Calculated properties

Formula  Case  Theory  Remark  Result
a-Si-N-O (40 at.% N and 20 at.% O, balance Si)  Ru incorporated on the Si site  HSE06  this method missed its lab check in oxides; a learned potential made the glass  site-to-site standard deviation of the vertical transition level (-2 → -1) relative to the valence band maximum 0.51 eV
a-SnGaInOx (Sn:Ga:In = 34:33:33)  -  r²SCAN+rVV10  a learned potential made the glass; this method failed its lab check; its conductivities tend to be low  k_AF (T = 600 K) 0.911 W/mK
a-O-Al-Si (25 at.% Al and 12.5 at.% Si, balance O)  Cr incorporated on the Al site, mean value for the sites sampled  HSE06  this method failed its lab check; a learned potential made the glass; HSE06 spreads holes too much in silica  (2+/+) charge transition level above the VBM 0.24 eV; (2+/+) charge transition level below the CBM 5.50 eV; (+/0) charge transition level above the VBM 1.62 eV; (+/0) charge transition level below the CBM 4.12 eV; (0/-) charge transition level above the VBM 3.81 eV; (0/-) charge transition level below the CBM 1.93 eV
a-Si0.58Mg0.42O1.58  -  a learned potential  -  density 2.528 g/cc; total atom concentration 75.876 atoms/nm³; average coordination number of the cations 4.299
amorphous Si76La24 oxide  -  r²SCAN+rVV10  a learned potential made the glass; this method failed its lab check; its conductivities tend to be low  κ_AF at room temperature 0.685 W/mK; heat diffusivity at room temperature 0.374 mm²/s
amorphous silicon lanthanum titanium oxynitride (La/(Si+La+Ti) = 0.41, Ti/(Si+La+Ti) = 0.09, N/(N+O) = 0.33)  -  HSE06  a learned potential made the glass  theoretical electronic gap counting tail states 3.695 eV
amorphous In92Mg8 oxide  -  r²SCAN+rVV10  a learned potential made the glass  300 K min. thermal conductivity (Cahill-Pohl) 0.91 W/mK; Cahill-Pohl minimum thermal conductivity at high temperature 1.0 W/mK; longitudinal wave velocity 5.10 km/s; transverse sound velocity 2.53 km/s
amorphous Si4O5N2  Bi on Si's site, mean over sites  HSE06  this method missed its lab check in oxides; a learned potential made the glass; HSE06 spreads holes too much in silica  ε_vert(+1→0) − E_VBM 3.58 eV; vertical defect level below E_c, charge state +1 to 0 1.90 eV; ε_vert(0→-1) − E_VBM 2.91 eV; vertical defect level below E_c, charge state 0 to -1 2.68 eV; ε_vert(-2→-1) − E_VBM 3.52 eV; vertical defect level below E_c, charge state -2 to -1 1.88 eV
a-Si0.94Sc0.06O1.97  -  r2SCAN  a learned potential made the glass  formation energy per atom (ΔE_f) -2.951 eV/atom
a-O-La-Al (20 at.% La and 20 at.% Al, balance O)  C incorporated on the O site, mean value for the sites sampled  r2SCAN  the same calculation in HSE06 failed its lab check; a learned potential made the glass  (+/2-) charge transition level above the VBM 2.81 eV
amorphous Hf53Ti47 oxide  -  r²SCAN+rVV10  a learned potential made the glass  vibrational specific heat (harmonic, T = 100 K) 0.143 J/(g K); vibrational specific heat (harmonic, T = 150 K) 0.223 J/(g K); vibrational specific heat (harmonic, T = 200 K) 0.287 J/(g K); vibrational specific heat (harmonic, T = 250 K) 0.336 J/(g K); vibrational specific heat (harmonic, T = 300 K) 0.371 J/(g K); vibrational specific heat (harmonic, T = 400 K) 0.418 J/(g K)
a-Sn0.57Ga0.23Ge0.2O1.89  -  r²SCAN+rVV10  a learned potential made the glass  average Z*(Ga) 3.12 e; average Z*(Ge) 3.59 e; average Z*(O) -1.99 e; average Z*(Sn) 4.06 e